Q: What does GAM give for NaInH4 (space group Cmcm) (remark: doubtful: it relaxed to a cell whose proportions differ from the given one's by over 8%)?
A: The ε(0) is 6.3.

Q: What does r2SCAN+D3(BJ) give for LiBiOSe (space group P4/nmm) ((001) plane strained biaxially by -2.25%)?
A: The ε(0) is 44.9.

Task: estimate the r2SCAN+D3(BJ) result for caesium tellurite (Cs2TeO3) (space group P321).
Answer: ε(0) 7.9

Task: estimate the r2SCAN result for InNbO4 (space group P2/c).
Answer: ε(0) 19.7

Q: What does PBEsol give for LaLuCu2O2Se2 (space group P4mm) (under uniaxial strain of -2.4% in the [100] direction, other dimensions fixed) (remark: doubtful)?
A: The ε(0) is 19.4.

Q: What does r2SCAN give for Cd6TiO8 (space group Fm-3m) (remark: doubtful)?
A: The ε(0) is 19.5.

Q: What does r2SCAN+D4 give for BaSrSe2O6 (space group R-3)?
A: The ε(0) is 10.3.

Q: What does PBEsol give for LuTaS4 (space group P2/c) (remark: doubtful)?
A: The ε(0) is 24.4.

Task: estimate the r2SCAN result for Cu2Al2SO3 (space group Pm) (remark: doubtful).
Answer: ε(0) 13.5

Task: estimate the r2SCAN result for Zn2GeSe4 (space group I-42m).
Answer: ε(0) 9.5

Q: What does PBEsol give for Ca2CdTe3 (space group P-3m1)?
A: The ε(0) is 19.0.

Task: estimate the PBEsol result for FrAu3S2 (space group C2/m).
Answer: ε(0) 8.7

Task: estimate the r2SCAN result for Al4CN2O (space group I-42m).
Answer: ε(0) 9.2

Q: What does r2SCAN give for Be2MgHgSe4 (space group I-4) (cell parameters taken from Be2CdHgSe4)?
A: The ε(0) is 10.8.

Q: What does r2SCAN give for strontium metaniobate (SrNb2O6) (space group C2/m)?
A: The ε(0) is 14.6.
Experimentally, SrNb2O6 (P21/c) has a static permittivity of 20.1 (ceramic, microwave frequency).

Task: estimate the r2SCAN result for BaCu2TiO3Se (space group P1).
Answer: ε(0) 11.2

Task: estimate the PBEsol result for CaPb4Se3S2 (space group Cm) (remark: doubtful).
Answer: ε(0) 72.9

Q: What does r2SCAN give for Be2Si2Bi3Sb (space group C2) (remark: doubtful)?
A: The ε(0) is 16.0.

Task: estimate the r2SCAN+D3(BJ)-ATM result for calcium metatantalate (CaTa2O6) (space group C2/m).
Answer: ε(0) 12.6
When CaTa2O6 (phase not stated) is measured, the static permittivity is 21.2 (microwave dielectric ceramic).

Q: What does PBEsol give for CsAgO2 (space group Pmmm) (remark: doubtful)?
A: The ε(0) is 10.2.

Task: estimate the PBEsol result for Na2SiSeO6 (space group R3) ((11-20) plane strained biaxially by +2.25%).
Answer: ε(0) 8.6

Task: estimate the r2SCAN result for KNaPb2Br6 (space group R3) (+2.4% axial strain in the [1-100] direction).
Answer: ε(0) 19.1

Q: What does r2SCAN give for Ca2SeH2 (space group I4/mmm)?
A: The ε(0) is 14.0.

Q: What does r2SCAN give for ordered Mg0.5Cd0.5S (space group Cm)?
A: The ε(0) is 7.5.

Task: estimate the PBEsol result for barium indium oxide (Ba2In2O5) (space group P4/mmm) (remark: doubtful).
Answer: ε(0) 63.4

Task: estimate the r2SCAN result for M-fergusonite lutetium orthoniobate (under uniaxial strain of +2.4% in the [100] direction, other dimensions fixed).
Answer: ε(0) 20.5
Measurements on unstrained LuNbO4 (C2/c) find a static permittivity of 17.4 (ceramic, microwave frequency (GHz)).

Q: What does r2SCAN give for ordered MgS0.25Te0.75 (space group Cm) ((001) plane strained biaxially by -1%)?
A: The ε(0) is 7.2.

Task: estimate the PBEsol result for SrCa2N2 (space group P-3m1).
Answer: ε(0) 28.0

Task: estimate the r2SCAN result for BeZn4SeTe4 (space group Imm2) ((001) plane strained biaxially by +0.75%).
Answer: ε(0) 10.5

Task: estimate the PBEsol result for Hf2TiSiC4 (space group P3m1) (remark: doubtful).
Answer: ε(0) 20.8

Q: What does PBEsol give for Ge2N2O (space group Cmc21)?
A: The ε(0) is 7.6.

Q: What does PBEsol give for CaSnAs2 (space group I-42d) (remark: doubtful)?
A: The ε(0) is 20.6.